Calculated properties

LaScO2S (space group P4mm)
functional: DFT (r2SCAN)
ε_s: 13.5

Mg4SSe2Te (space group P-4m2), +1.6% uniaxial strain parallel to [110]
functional: DFT (r2SCAN)
ε_s: 6.9

BeZn2SeTe2 (space group Imm2)
functional: DFT-PBEsol
ε_s: 10.5

HfTiGe2O8 (space group I-4), at p = 4 GPa
functional: DFT-PBEsol
ε_s: 24.9

Cs5K3S2Se2 (space group Cm), +1.2% uniaxial strain parallel to [100]
functional: DFT (r2SCAN)
ε_s: 6.7

Ga2Te3 (space group I41md), biaxial ε_∥ = -1.5%, (001) plane
functional: DFT (r2SCAN)
ε_s: 9.4

3R β-CuCNS (space group R3m)
functional: DFT-PBEsol
ε_s: 5.7

ZnAlPO (space group Pca21)
functional: DFT-PBEsol
ε_s: 12.8

LiMgSeCl (space group R3m)
functional: DFT-PBEsol
ε_s: 6.3

Ti2Pt2InSb (space group I-42d)
functional: DFT-PBEsol
remark: doubtful
ε_s: 26.5

ordered Si0.5Ge0.5 (space group P63mc)
functional: DFT (r2SCAN)
remark: doubtful
ε_s: 12.9

KCuH2 (space group C2/m), uniaxially strained by +3% along [001], zero transverse strain
functional: DFT (r2SCAN)
ε_s: 9.1

Rb2K2BeP2 (space group R3m)
functional: DFT-PBEsol
remark: doubtful
ε_s: 8.7

Rb2Li2PbO4 (space group C2/m)
functional: DFT-PBEsol
ε_s: 12.1

KN3 (space group R-3m), [1-100], [11-20] shear strain component = +2.25%
functional: r2SCAN+D3(BJ)-ATM
ε_s: 4.1
experiment: unstrained KN3 (I4/mcm): static permittivity 6.9

NaScBi2O6 (space group R3), biaxial ε_∥ = +1.5%, (0001) plane
functional: DFT-PBEsol
remark: doubtful
ε_s: 23.7

Cs2Li2HfSe4 (space group C222)
functional: DFT (r2SCAN)
ε_s: 8.0

Ba4H4At3I (space group I4mm)
functional: DFT-PBEsol
ε_s: 10.4

NaAgIn2S4 (space group I-4)
functional: DFT-PBEsol
remark: doubtful
ε_s: 9.0

phenacite-type Ge3N4, biaxially strained by -3% in the (10-10) plane, cell otherwise fixed
functional: DFT (r2SCAN)
ε_s: 9.5
experiment: Ge3N4 (phase not stated): static permittivity 6.5 (film)

ordered Cd0.6Zn0.4Te (space group I-4m2)
functional: DFT-PBEsol
remark: doubtful
ε_s: 11.9

BeCu2SiS4 (space group I-42m), biaxial ε_∥ = +2%, (100) plane
functional: r2SCAN+D4
ε_s: 8.6

SrH2PbO2BrCl (space group Cm)
functional: DFT-PBEsol
ε_s: 13.9

YSi2NbO8 (space group I-4m2)
functional: DFT-PBEsol
ε_s: 14.2